Relaxed structures from a DFT study of a Si vacancy near the interface of pseudomorphic Ge on Si(001)

They can include metastable forms and reference structures, such as a clean host or a free molecule. Learned potentials proposed many of the starting structures, and made any amorphous part.

A periodic cell (Ge120Si119, charge -3, net moment 1 μB), relaxed in r2SCAN:
239
Lattice="12.174 0 0 0 12.174 0 0 0 33.8162" pbc="T T T"
Ge 7.948 0.62 0.687
Ge 11.599 1.835 0.687
Ge 3.089 3.053 0.673
Ge 6.732 4.287 0.676
Ge 10.374 5.489 0.691
Ge 1.855 6.712 0.692
Ge 5.519 7.932 0.684
Ge 9.163 9.144 0.69
Ge 0.639 10.36 0.689
Ge 4.301 11.579 0.676
Ge 3.682 1.227 2.149
Ge 7.331 2.452 2.146
Ge 2.462 4.875 2.148
Ge 0.023 0.008 2.158
Ge 10.979 3.658 2.156
Ge 6.111 6.101 2.155
Ge 9.76 7.313 2.158
Ge 1.239 8.533 2.161
Ge 4.895 9.753 2.153
Ge 8.544 10.966 2.159
Ge 1.851 0.619 3.613
Ge 5.503 1.841 3.612
Ge 9.151 3.051 3.618
Ge 0.632 4.268 3.613
Ge 4.281 5.49 3.614
Ge 7.933 6.704 3.621
Ge 11.584 7.921 3.621
Ge 3.066 9.143 3.617
Ge 6.716 10.358 3.62
Ge 10.368 11.573 3.62
Ge 6.1 0.01 5.081
Ge 9.749 1.222 5.084
Ge 1.23 2.439 5.08
Ge 4.881 3.66 5.079
Ge 8.533 4.873 5.084
Ge 0.012 6.089 5.081
Ge 3.663 7.311 5.08
Ge 7.314 8.527 5.084
Ge 10.967 9.743 5.085
Ge 2.448 10.964 5.081
Ge 7.922 0.613 6.55
Ge 11.575 1.831 6.546
Ge 3.053 3.05 6.545
Ge 6.704 4.265 6.548
Ge 10.358 5.481 6.547
Ge 1.835 6.701 6.545
Ge 5.486 7.917 6.547
Ge 9.138 9.134 6.549
Ge 0.619 10.353 6.546
Ge 4.271 11.573 6.546
Ge 12.172 0.001 8.012
Ge 3.651 1.22 8.012
Ge 7.302 2.435 8.015
Ge 10.956 3.652 8.014
Ge 2.434 4.871 8.012
Ge 6.085 6.088 8.013
Ge 9.737 7.304 8.013
Ge 1.216 8.523 8.012
Ge 4.869 9.741 8.011
Ge 8.52 10.957 8.015
Ge 1.823 0.61 9.475
Ge 5.474 1.825 9.479
Ge 9.126 3.044 9.478
Ge 0.605 4.263 9.477
Ge 4.257 5.479 9.477
Ge 7.908 6.695 9.478
Ge 11.56 7.915 9.476
Ge 3.04 9.131 9.476
Ge 6.691 10.347 9.478
Ge 10.344 11.566 9.478
Ge 9.723 1.213 10.944
Ge 1.204 2.432 10.941
Ge 4.856 3.649 10.943
Ge 8.507 4.866 10.945
Ge 12.158 6.085 10.943
Ge 3.638 7.301 10.943
Ge 7.289 8.517 10.945
Ge 10.941 9.736 10.944
Ge 2.42 10.953 10.941
Ge 6.071 12.168 10.945
Ge 7.895 0.603 12.409
Ge 11.549 1.823 12.405
Ge 3.028 3.039 12.406
Ge 6.679 4.256 12.41
Ge 10.33 5.478 12.41
Ge 1.809 6.693 12.407
Ge 5.461 7.907 12.411
Ge 9.112 9.127 12.41
Ge 0.593 10.345 12.406
Ge 4.242 11.557 12.41
Ge 3.626 1.208 13.87
Ge 7.276 2.424 13.874
Ge 10.932 3.646 13.87
Ge 2.409 4.862 13.87
Ge 6.061 6.077 13.876
Ge 9.71 7.299 13.878
Ge 1.191 8.516 13.872
Ge 4.839 9.726 13.879
Ge 8.491 10.948 13.877
Ge 12.148 12.167 13.87
Ge 1.798 0.6 15.331
Ge 5.447 1.813 15.337
Ge 9.103 3.034 15.329
Ge 0.582 4.253 15.332
Ge 4.231 5.466 15.336
Ge 7.88 6.692 15.342
Ge 11.538 7.909 15.335
Ge 3.011 9.115 15.345
Ge 6.66 10.34 15.341
Ge 10.319 11.558 15.332
Ge 9.703 1.207 16.802
Ge 1.178 2.422 16.8
Ge 4.823 3.634 16.806
Ge 8.487 4.855 16.799
Ge 12.142 6.078 16.8
Ge 3.61 7.279 16.814
Ge 7.253 8.513 16.817
Ge 10.917 9.731 16.803
Ge 2.394 10.946 16.803
Ge 6.041 12.162 16.814
Si 7.874 0.599 18.209
Si 11.529 1.81 18.211
Si 2.995 3.022 18.221
Si 6.654 4.247 18.199
Si 10.316 5.465 18.202
Si 1.785 6.663 18.229
Si 5.419 7.91 18.231
Si 9.087 9.125 18.211
Si 0.569 10.339 18.211
Si 4.207 11.557 18.225
Si 3.58 1.198 19.595
Si 7.258 2.425 19.56
Si 10.92 3.639 19.563
Si 2.37 4.823 19.601
Si 6.041 6.066 19.56
Si 9.702 7.289 19.553
Si 1.182 8.508 19.561
Si 4.791 9.736 19.599
Si 8.479 10.95 19.573
Si 12.127 12.158 19.578
Si 5.427 1.814 20.921
Si 9.092 3.033 20.912
Si 4.216 5.454 20.929
Si 7.872 6.683 20.911
Si 11.533 7.897 20.908
Si 6.639 10.345 20.928
Si 10.305 11.552 20.944
Si 1.754 0.582 20.983
Si 0.547 4.181 20.99
Si 2.95 9.151 20.985
Si 9.692 1.226 22.288
Si 4.806 3.622 22.298
Si 8.486 4.861 22.273
Si 12.144 6.072 22.27
Si 3.618 7.294 22.276
Si 7.275 8.513 22.27
Si 10.945 9.71 22.284
Si 6.01 12.167 22.293
Si 1.069 2.328 22.416
Si 2.262 10.946 22.411
Si 7.868 0.58 23.615
Si 6.659 4.24 23.632
Si 10.321 5.484 23.628
Si 1.806 6.677 23.629
Si 5.455 7.914 23.625
Si 9.099 9.151 23.611
Si 2.969 2.986 23.659
Si 4.176 11.558 23.653
Si 0.384 10.427 23.849
Si 11.412 1.623 23.855
Si 7.267 2.409 24.984
Si 10.913 3.641 24.964
Si 2.411 4.85 24.987
Si 6.085 6.089 24.977
Si 9.756 7.334 24.969
Si 1.226 8.524 24.958
Si 4.935 9.768 24.985
Si 8.808 11.062 24.957
Si 3.477 1.152 25.052
Si 11.259 11.871 25.653
Si 1.534 0.504 26.349
Si 5.406 1.798 26.321
Si 9.115 3.042 26.348
Si 0.585 4.232 26.337
Si 4.257 5.477 26.329
Si 7.93 6.717 26.32
Si 11.602 7.925 26.343
Si 3.075 9.157 26.322
Si 6.865 10.414 26.255
Si 9.958 1.14 27.457
Si 11.104 9.943 27.452
Si 7.372 8.581 27.647
Si 6.166 0.008 27.654
Si 1.242 2.415 27.696
Si 4.887 3.652 27.682
Si 8.536 4.889 27.678
Si 0.021 6.082 27.678
Si 3.683 7.326 27.675
Si 2.474 10.986 27.691
Si 8.08 0.621 28.895
Si 9.273 9.238 28.891
Si 11.571 1.856 29.023
Si 3.067 3.053 29.037
Si 6.723 4.272 29.031
Si 10.372 5.494 29.037
Si 1.855 6.705 29.033
Si 5.536 7.944 29.009
Si 0.65 10.34 29.019
Si 4.332 11.573 29.013
Si 7.391 2.415 30.321
Si 9.794 7.385 30.317
Si 8.588 10.984 30.324
Si 0.037 0.015 30.362
Si 3.703 1.221 30.378
Si 10.983 3.669 30.399
Si 2.47 4.883 30.395
Si 6.126 6.112 30.378
Si 1.25 8.533 30.395
Si 4.914 9.752 30.385
Si 1.863 0.617 31.733
Si 5.551 1.831 31.708
Si 9.159 3.059 31.745
Si 4.301 5.5 31.746
Si 7.972 6.744 31.705
Si 11.595 7.927 31.743
Si 3.084 9.141 31.747
Si 6.762 10.368 31.711
Si 10.389 11.582 31.729
Si 0.64 4.278 31.754
Si 6.135 0.009 33.081
Si 9.773 1.227 33.095
Si 1.255 2.442 33.096
Si 4.923 3.657 33.076
Si 8.557 4.903 33.078
Si 0.026 6.102 33.105
Si 3.688 7.319 33.108
Si 7.347 8.545 33.086
Si 10.987 9.757 33.096
Si 2.468 10.968 33.097

A periodic cell (Ge120Si119, charge -2), relaxed in r2SCAN:
239
Lattice="12.174 0 0 0 12.174 0 0 0 33.8162" pbc="T T T"
Ge 7.874 0.597 0.679
Ge 11.536 1.816 0.692
Ge 3.012 3.031 0.693
Ge 6.656 4.243 0.687
Ge 10.321 5.463 0.696
Ge 1.802 6.686 0.693
Ge 5.442 7.888 0.679
Ge 9.086 9.123 0.676
Ge 0.577 10.339 0.69
Ge 4.228 11.555 0.69
Ge 9.712 7.301 2.15
Ge 4.843 9.723 2.148
Ge 3.631 1.209 2.162
Ge 7.279 2.423 2.155
Ge 10.936 3.642 2.164
Ge 2.415 4.861 2.16
Ge 6.064 6.074 2.157
Ge 1.197 8.516 2.158
Ge 8.493 10.949 2.151
Ge 12.151 12.167 2.16
Ge 1.806 0.603 3.622
Ge 5.459 1.817 3.623
Ge 9.108 3.034 3.618
Ge 0.591 4.255 3.623
Ge 4.242 5.471 3.623
Ge 7.894 6.686 3.617
Ge 11.542 7.908 3.614
Ge 3.024 9.125 3.62
Ge 6.672 10.335 3.614
Ge 10.323 11.558 3.615
Ge 9.726 1.211 5.084
Ge 1.208 2.432 5.088
Ge 4.86 3.648 5.087
Ge 8.511 4.864 5.084
Ge 12.161 6.087 5.083
Ge 3.641 7.302 5.086
Ge 7.293 8.516 5.082
Ge 10.944 9.736 5.082
Ge 2.425 10.954 5.086
Ge 6.075 12.165 5.083
Ge 7.903 0.603 6.548
Ge 11.556 1.823 6.548
Ge 6.689 4.259 6.55
Ge 10.34 5.475 6.548
Ge 1.816 6.695 6.549
Ge 5.471 7.911 6.55
Ge 9.122 9.127 6.547
Ge 0.599 10.346 6.548
Ge 3.037 3.042 6.551
Ge 4.253 11.563 6.551
Ge 0.002 0.001 8.014
Ge 3.654 1.219 8.017
Ge 7.306 2.434 8.013
Ge 10.958 3.653 8.014
Ge 2.436 4.872 8.015
Ge 6.089 6.088 8.015
Ge 9.741 7.304 8.014
Ge 1.218 8.524 8.015
Ge 4.872 9.741 8.016
Ge 8.522 10.956 8.014
Ge 1.83 0.611 9.48
Ge 5.483 1.83 9.48
Ge 9.134 3.046 9.478
Ge 0.614 4.262 9.479
Ge 4.265 5.482 9.48
Ge 7.917 6.698 9.479
Ge 11.569 7.914 9.479
Ge 3.047 9.133 9.48
Ge 6.7 10.352 9.481
Ge 10.351 11.567 9.478
Ge 6.102 0.009 10.947
Ge 9.753 1.223 10.943
Ge 1.232 2.441 10.946
Ge 4.884 3.659 10.947
Ge 8.535 4.875 10.945
Ge 0.015 6.091 10.945
Ge 3.666 7.311 10.946
Ge 7.317 8.527 10.945
Ge 10.969 9.744 10.943
Ge 2.45 10.963 10.946
Ge 7.931 0.621 12.411
Ge 11.581 1.832 12.408
Ge 3.062 3.05 12.412
Ge 6.713 4.27 12.412
Ge 10.364 5.484 12.408
Ge 1.844 6.7 12.411
Ge 5.494 7.922 12.411
Ge 9.145 9.138 12.408
Ge 0.624 10.354 12.406
Ge 4.279 11.574 12.41
Ge 0.026 0.009 13.872
Ge 3.682 1.229 13.879
Ge 7.334 2.451 13.88
Ge 10.982 3.661 13.874
Ge 2.464 4.878 13.88
Ge 6.112 6.1 13.878
Ge 9.764 7.315 13.872
Ge 1.241 8.531 13.871
Ge 4.897 9.752 13.876
Ge 8.547 10.969 13.872
Ge 1.854 0.619 15.335
Ge 5.513 1.837 15.343
Ge 9.162 3.063 15.346
Ge 0.635 4.27 15.337
Ge 4.294 5.486 15.345
Ge 7.942 6.712 15.338
Ge 11.591 7.925 15.334
Ge 3.07 9.144 15.331
Ge 6.727 10.364 15.339
Ge 10.375 11.578 15.333
Ge 6.132 0.015 16.815
Ge 9.778 1.231 16.804
Ge 1.255 2.447 16.805
Ge 4.919 3.664 16.818
Ge 8.563 4.898 16.815
Ge 0.03 6.1 16.802
Ge 3.685 7.323 16.799
Ge 7.35 8.543 16.808
Ge 10.994 9.755 16.801
Ge 2.47 10.97 16.803
Si 7.965 0.621 18.226
Si 11.604 1.839 18.212
Si 3.085 3.054 18.212
Si 6.754 4.268 18.232
Si 10.387 5.515 18.23
Si 1.857 6.713 18.202
Si 5.518 7.931 18.199
Si 9.178 9.156 18.222
Si 0.644 10.368 18.211
Si 4.299 11.58 18.21
Si 0.046 0.019 19.579
Si 3.693 1.228 19.576
Si 7.382 2.441 19.601
Si 10.991 3.67 19.563
Si 2.47 4.889 19.556
Si 6.131 6.112 19.561
Si 9.803 7.355 19.604
Si 1.253 8.539 19.564
Si 4.915 9.752 19.563
Si 8.593 10.98 19.596
Si 1.868 0.626 20.946
Si 5.534 1.833 20.93
Si 0.64 4.281 20.91
Si 4.301 5.495 20.913
Si 7.956 6.724 20.93
Si 3.081 9.145 20.914
Si 6.746 10.364 20.923
Si 9.223 3.026 20.988
Si 11.627 7.997 20.991
Si 10.42 11.596 20.984
Si 6.162 0.011 22.295
Si 1.228 2.468 22.285
Si 4.898 3.665 22.271
Si 8.554 4.883 22.277
Si 0.029 6.107 22.272
Si 3.687 7.317 22.275
Si 7.368 8.555 22.299
Si 2.481 10.952 22.291
Si 9.911 1.231 22.413
Si 11.104 9.851 22.417
Si 3.073 3.026 23.613
Si 6.718 4.263 23.626
Si 10.367 5.501 23.63
Si 1.853 6.694 23.63
Si 5.515 7.937 23.634
Si 4.306 11.597 23.618
Si 7.997 0.619 23.654
Si 9.204 9.191 23.661
Si 11.789 1.751 23.852
Si 0.762 10.554 23.859
Si 3.364 1.115 24.96
Si 7.238 2.408 24.987
Si 10.946 3.654 24.96
Si 2.417 4.843 24.972
Si 6.089 6.087 24.979
Si 9.762 7.327 24.989
Si 1.261 8.535 24.967
Si 4.908 9.767 24.987
Si 8.697 11.025 25.052
Si 0.912 0.305 25.655
Si 5.309 1.761 26.258
Si 9.099 3.02 26.323
Si 0.571 4.251 26.344
Si 4.244 5.459 26.322
Si 7.917 6.699 26.331
Si 11.589 7.944 26.339
Si 6.768 10.378 26.324
Si 3.061 9.132 26.351
Si 10.641 11.671 26.351
Si 1.069 2.232 27.452
Si 2.216 11.034 27.458
Si 4.801 3.595 27.649
Si 9.701 1.19 27.693
Si 8.491 4.85 27.677
Si 12.153 6.093 27.681
Si 3.639 7.285 27.68
Si 7.288 8.523 27.685
Si 10.933 9.76 27.698
Si 6.008 12.167 27.656
Si 2.902 2.935 28.893
Si 4.094 11.555 28.897
Si 7.843 0.602 29.016
Si 11.525 1.835 29.021
Si 6.638 4.231 29.011
Si 10.319 5.47 29.036
Si 1.803 6.679 29.039
Si 5.452 7.903 29.034
Si 9.108 9.122 29.039
Si 0.604 10.318 29.026
Si 3.586 1.19 30.326
Si 2.379 4.789 30.319
Si 4.782 9.76 30.323
Si 7.26 2.423 30.387
Si 10.925 3.642 30.397
Si 6.05 6.062 30.381
Si 9.705 7.292 30.397
Si 1.192 8.505 30.401
Si 8.472 10.954 30.381
Si 12.138 12.16 30.364
Si 1.786 0.593 31.732
Si 5.413 1.806 31.713
Si 9.091 3.034 31.748
Si 0.579 4.247 31.746
Si 4.203 5.431 31.706
Si 7.875 6.674 31.749
Si 3.015 9.116 31.747
Si 6.623 10.345 31.709
Si 10.313 11.559 31.735
Si 11.535 7.897 31.756
Si 9.707 1.207 33.1
Si 1.188 2.418 33.099
Si 4.828 3.63 33.088
Si 8.488 4.855 33.112
Si 12.149 6.073 33.108
Si 3.619 7.271 33.08
Si 7.251 8.518 33.079
Si 10.921 9.733 33.099
Si 2.402 10.947 33.098
Si 6.04 12.166 33.084

A periodic cell (Ge120Si119, charge -2), relaxed in r2SCAN:
239
Lattice="12.174 0 0 0 12.174 0 0 0 33.8162" pbc="T T T"
Ge 7.911 0.608 0.68
Ge 11.565 1.825 0.686
Ge 3.045 3.038 0.679
Ge 6.7 4.26 0.673
Ge 10.35 5.479 0.678
Ge 1.82 6.694 0.679
Ge 5.47 7.912 0.673
Ge 9.125 9.136 0.679
Ge 0.605 10.349 0.686
Ge 4.258 11.565 0.68
Ge 7.305 2.436 2.149
Ge 2.435 4.868 2.147
Ge 6.085 6.087 2.143
Ge 9.735 7.306 2.146
Ge 4.865 9.737 2.148
Ge 12.172 0 2.157
Ge 3.652 1.216 2.153
Ge 10.957 3.654 2.151
Ge 1.213 8.52 2.151
Ge 8.518 10.958 2.153
Ge 1.826 0.608 3.618
Ge 5.479 1.827 3.614
Ge 9.13 3.044 3.614
Ge 0.61 4.261 3.614
Ge 4.26 5.479 3.611
Ge 7.91 6.695 3.61
Ge 11.56 7.913 3.614
Ge 3.04 9.129 3.614
Ge 6.691 10.346 3.614
Ge 10.344 11.566 3.618
Ge 6.086 0 5.08
Ge 9.738 1.219 5.083
Ge 1.217 2.436 5.083
Ge 4.869 3.653 5.08
Ge 8.52 4.871 5.08
Ge 12.172 6.087 5.081
Ge 3.652 7.304 5.08
Ge 7.302 8.521 5.08
Ge 10.954 9.739 5.083
Ge 2.433 10.955 5.083
Ge 7.911 0.609 6.547
Ge 11.564 1.827 6.548
Ge 3.043 3.045 6.548
Ge 6.694 4.262 6.547
Ge 10.346 5.479 6.546
Ge 1.825 6.696 6.546
Ge 5.477 7.913 6.547
Ge 9.128 9.13 6.547
Ge 0.607 10.348 6.548
Ge 4.26 11.565 6.548
Ge -0.001 0 8.015
Ge 3.652 1.218 8.014
Ge 7.302 2.436 8.014
Ge 10.955 3.653 8.015
Ge 2.434 4.871 8.015
Ge 6.086 6.087 8.015
Ge 9.738 7.304 8.015
Ge 1.217 8.522 8.015
Ge 4.87 9.74 8.015
Ge 8.52 10.957 8.014
Ge 1.826 0.609 9.48
Ge 5.477 1.827 9.482
Ge 9.129 3.045 9.48
Ge 0.608 4.262 9.481
Ge 4.261 5.479 9.481
Ge 7.912 6.696 9.481
Ge 11.564 7.913 9.48
Ge 3.044 9.13 9.48
Ge 6.695 10.349 9.482
Ge 10.346 11.566 9.48
Ge 6.087 0.001 10.95
Ge 9.738 1.219 10.947
Ge 1.219 2.436 10.947
Ge 4.87 3.654 10.95
Ge 8.52 4.871 10.949
Ge -0.001 6.088 10.949
Ge 3.653 7.305 10.949
Ge 7.303 8.522 10.95
Ge 10.954 9.74 10.947
Ge 2.435 10.957 10.947
Ge 7.913 0.613 12.415
Ge 11.566 1.828 12.41
Ge 3.044 3.043 12.415
Ge 6.695 4.263 12.418
Ge 10.346 5.482 12.414
Ge 1.827 6.694 12.415
Ge 5.478 7.913 12.418
Ge 9.129 9.132 12.414
Ge 0.607 10.348 12.41
Ge 4.26 11.563 12.414
Ge 0 0.001 13.874
Ge 3.654 1.216 13.88
Ge 7.307 2.438 13.886
Ge 10.959 3.655 13.878
Ge 2.437 4.869 13.884
Ge 6.087 6.088 13.888
Ge 9.737 7.308 13.883
Ge 1.215 8.521 13.878
Ge 4.867 9.738 13.885
Ge 8.519 10.96 13.88
Ge 1.825 0.608 15.339
Ge 5.48 1.823 15.347
Ge 9.137 3.049 15.346
Ge 0.608 4.262 15.345
Ge 11.565 7.914 15.345
Ge 3.037 9.128 15.346
Ge 6.694 10.354 15.347
Ge 10.349 11.568 15.339
Ge 4.262 5.474 15.353
Ge 7.912 6.703 15.353
Ge 6.087 0.001 16.825
Ge 9.745 1.219 16.811
Ge 1.213 2.432 16.81
Ge 4.872 3.643 16.822
Ge 8.534 4.878 16.819
Ge 0 6.088 16.816
Ge 3.641 7.3 16.818
Ge 7.303 8.534 16.822
Ge 10.961 9.745 16.81
Ge 2.429 10.958 16.811
Si 7.926 0.605 18.225
Si 11.568 1.82 18.227
Si 3.035 3.035 18.224
Si 6.711 4.249 18.22
Si 10.358 5.486 18.24
Si 1.817 6.692 18.238
Si 5.463 7.928 18.219
Si 9.139 9.142 18.224
Si 0.606 10.357 18.227
Si 4.249 11.571 18.225
Si 6.088 6.088 19.549
Si 0.001 0.001 19.602
Si 3.622 1.21 19.596
Si 7.333 2.428 19.592
Si 10.96 3.644 19.588
Si 2.414 4.849 19.591
Si 9.762 7.33 19.594
Si 1.214 8.533 19.589
Si 4.843 9.748 19.591
Si 8.554 10.966 19.597
Si 5.476 1.826 20.912
Si 4.261 5.483 20.909
Si 7.914 6.694 20.909
Si 6.699 10.35 20.912
Si 1.805 0.604 20.999
Si 9.171 3.002 20.983
Si 0.599 4.211 20.982
Si 11.576 7.969 20.986
Si 3.005 9.174 20.981
Si 10.371 11.572 21
Si 6.089 0.001 22.264
Si 4.866 3.658 22.264
Si 8.527 4.868 22.268
Si 0 6.089 22.273
Si 3.647 7.308 22.268
Si 7.309 8.518 22.265
Si 9.846 1.216 22.417
Si 1.136 2.378 22.411
Si 11.04 9.803 22.417
Si 2.332 10.959 22.414
Si 7.915 0.601 23.619
Si 3.051 3.03 23.619
Si 6.696 4.259 23.619
Si 10.343 5.493 23.625
Si 1.83 6.683 23.625
Si 5.478 7.916 23.619
Si 9.123 9.148 23.622
Si 4.262 11.574 23.616
Si 11.638 1.633 23.995
Si 0.546 10.547 23.998
Si 3.661 1.216 24.983
Si 7.317 2.435 24.971
Si 10.958 3.661 24.956
Si 2.435 4.857 24.973
Si 6.086 6.087 24.972
Si 9.737 7.318 24.973
Si 1.214 8.514 24.957
Si 4.854 9.739 24.971
Si 8.509 10.958 24.988
Si 1.629 0.543 25.943
Si 10.536 11.626 25.957
Si 5.489 1.829 26.318
Si 9.145 3.049 26.322
Si 0.599 4.261 26.325
Si 4.258 5.479 26.325
Si 7.914 6.695 26.326
Si 11.572 7.914 26.326
Si 3.027 9.124 26.323
Si 6.681 10.344 26.319
Si 9.796 1.133 27.533
Si 1.212 2.33 27.53
Si 10.955 9.84 27.536
Si 2.371 11.04 27.529
Si 6.084 0 27.672
Si 4.865 3.646 27.676
Si 8.516 4.863 27.679
Si 12.172 6.087 27.679
Si 3.655 7.309 27.68
Si 7.305 8.527 27.677
Si 11.569 1.803 28.945
Si 0.601 10.37 28.945
Si 7.961 0.6 28.963
Si 2.999 3.004 28.961
Si 6.69 4.259 29.035
Si 10.347 5.474 29.031
Si 1.824 6.698 29.031
Si 5.48 7.914 29.035
Si 9.169 9.166 28.966
Si 4.206 11.574 28.961
Si 12.172 -0.001 30.342
Si 10.963 3.62 30.347
Si 1.207 8.552 30.347
Si 3.64 1.213 30.355
Si 7.324 2.412 30.354
Si 2.425 4.84 30.351
Si 6.085 6.086 30.392
Si 9.744 7.33 30.354
Si 4.845 9.762 30.352
Si 8.528 10.96 30.356
Si 1.816 0.606 31.723
Si 5.48 1.816 31.712
Si 9.138 3.035 31.726
Si 0.602 4.248 31.724
Si 4.247 5.463 31.73
Si 7.922 6.708 31.731
Si 11.568 7.924 31.725
Si 3.032 9.138 31.726
Si 6.688 10.357 31.712
Si 10.353 11.568 31.723
Si 6.085 0 33.085
Si 9.742 1.213 33.091
Si 1.216 2.429 33.09
Si 4.873 3.641 33.083
Si 8.53 4.87 33.081
Si 12.172 6.086 33.077
Si 3.64 7.302 33.08
Si 7.296 8.532 33.083
Si 10.954 9.744 33.09
Si 2.428 10.96 33.091
